* tetragonal SiS2 [I-42d], (110) surface, 7.6 Å film: HSE06 CBM depth below vacuum 4.12 eV
* orthorhombic Mo1 Si6 W2 [Fmmm], chromium substitutional on tungsten, substituted fraction x = 1/6: PET-OMat-S (machine-learned potential) substitutional energy 0.14 eV
* cubic O1 S3 Zn4 [P$\bar{4}$3m]: PBEsol a-axis length 5.155 Å, crystallographic density D$_x$ 4.529 g/cm3, average nearest-neighbor distance 2.138 Å, average bond length from O to its 4 closest atoms 2.037 Å
* monoclinic S2 Se1 Ti3 [Cm], (010) surface, 9.8 Å thick: PET-MAD-S 1.6 (machine-learned potential) surface energy per unit area 1.48 J/m2
* hexagonal graphite (C), free-standing 2D crystal, 1 ML: rev-vdW-DF2 cleavage energy E$_{cl}$ 0.39 J/m2
* orthorhombic Hf1 Nb2 Zn6 Zr3 [Cmm2]: PBEsol formation energy per atom -0.13 eV/atom
* VGe2As [R3m], sheet, 1 layer: rev-vdW-DF2 formation energy per atom 0.22 eV/atom
* hexagonal Cs1 In1 O2 [P6$_3$/mmc]: MACE-MPA-0 (machine-learned potential) formation energy per atom -1.53 eV/atom
* KLaZr2O6 [I-42m]: MACE-MPA-0 (machine-learned potential) volume 14.3 Å³/atom
* tetragonal PbTiO$_3$: PBEsol0 computed max. energy gap near E$_F$ 3.605 eV, computed gap between the highest occupied and lowest unoccupied levels 3.605 eV
* rock-salt YSb, hafnium substitutional on yttrium, substituted fraction x = 1/16: PBEsol substitutional energy 1.54 eV
* orthorhombic Cu2 O8 S1 Se1 [Amm2]: PBE crystallographic density D$_x$ 4.146 g/cm3, average nearest-neighbor distance 1.645 Å, a-axis length 6.699 Å, b-axis length 5.473 Å, unit-cell edge length c 8.000 Å, average bond length from Cu to its 6 closest atoms 2.134 Å
* CsBiF6, (11-20) film, about 8 Å thick, with Cl for the outermost F: HSE06@PBE CBM depth below vacuum 5.73 eV
* C40 TaSi$_2$ [P6$_4$22], (0001) surface, 10.9 Å thick: PBE (remark: doubtful: it includes the strain energy of another functional's geometry) surface energy per unit area 2.41 J/m2
* TiMoS2Te2 [P-6m2]: rev-vdW-DF2 formation energy per atom -0.70 eV/atom
* tetragonal Mn1 Si2 [I4/mcm]: PW91 (remark: doubtful: it includes the strain energy of another functional's geometry) formation energy per atom -0.23 eV/atom
* tetragonal Co1 Cu2 [I4/mmm]: MACE-MPA-0 (machine-learned potential) polycrystalline shear modulus in the Voigt-Reuss-Hill approximation 59.03 GPa, polycrystalline Young's modulus (Hill) 156.2 GPa, elastic stiffness coefficient c$_{11}$ 259.9 GPa, elastic stiffness coefficient c$_{12}$ 73.88 GPa, elastic stiffness coefficient c$_{13}$ 118.5 GPa, elastic stiffness coefficient c$_{33}$ 187.5 GPa
* rhombohedral Co6 Pd1 Pt1 Si8 [R3]: GFN1-xTB (tight binding) polycrystalline shear modulus in the Voigt-Reuss-Hill approximation 53.66 GPa, polycrystalline Young's modulus (Hill) 144.6 GPa, elastic stiffness coefficient c$_{11}$ 235.9 GPa, elastic stiffness coefficient c$_{12}$ 131.8 GPa, elastic stiffness coefficient c$_{13}$ 121.7 GPa, elastic stiffness coefficient c$_{33}$ 201.6 GPa
* cubic ordered Al$_{0.25}$Ga$_{0.75}$ [Pm$\bar{3}$m]: PET-OMat-S (machine-learned potential) volume 18.2 Å³/atom
* rhombohedral Al2 C1 Te1 [R3m], (11$\bar{2}$0) surface, 5.4 Å thick: PBE+D3(BJ) CBM depth below vacuum 4.18 eV
* delta′-NbN [P63/mmc], neutral Nb vacancy, 36-atom cell: PBE average outward displacement of the defect's nearest neighbors 0.093 Å, maximum host-atom displacement 0.111 Å
* Al1 Ga4 In7 Se10 Te2, free-standing 2D crystal: PBE+D4 (remark: doubtful) CBM depth below vacuum 4.20 eV
* ScBiO3 [R3c], La substituting for Sc, 1 in 6: PET-OMat-S (machine-learned potential) substitutional energy 1.00 eV
* orthorhombic Ge1 Mg1 O2 [Pnma], (001) surface, 5.0 Å thick: SCAN CBM depth below vacuum 2.93 eV
* MgTiN2 [Pnma], C substituting for N (next to 2 Mg and 3 Ti), 1 in 16: PBE (remark: doubtful) net spin magnetisation per cell 0.184 Bohr magnetons, maximum site-projected spin moment 0.040 Bohr magnetons
* orthorhombic Au1 Co1 Cu1 Pt1 [Pmm2], (110) surface, 8.9 Å thick: PBE (remark: doubtful: the cells may differ in a second way, such as a distortion that only some of them made, so their differences needn't come from the stated change) average nearest-neighbor distance 2.567 Å, shortest interatomic distance d$_{min}$ 2.415 Å
* monoclinic Ge1 N8 Si4 Zr1 [Pm]: PBE (remark: doubtful) hole effective mass (harmonic mean over directions) 1.498 m0
* monoclinic Mo4 S2 Se1 Te5 [Pm], neutral tellurium vacancy (site 5 of 5), 24-atom simulation cell: HSE03 computed max. energy gap near E$_F$ 0.205 eV, computed gap between the highest occupied and lowest unoccupied levels 0.205 eV
* Sn3Ge3N8 [P-6], neutral Sn vacancy, 28-atom cell, from the pure elements: PET-OMat-S (machine-learned potential) E$_f$ 7.70 eV
* hexagonal Hg2 La1 [P6/mmm], (11$\bar{2}$0) surface, 7.5 Å thick: PBEsol work function 3.82 eV
* rock-salt PbSe, (001) surface, 15.3 Å thick: PBE (remark: doubtful: it includes the strain energy of another functional's geometry) surface energy per unit area 0.18 J/m2
* B2 RuAl, cadmium substitutional on aluminum, substituted fraction x = 1/16: PBEsol (remark: doubtful: two programs disagree under PBEsol) substitutional energy 2.95 eV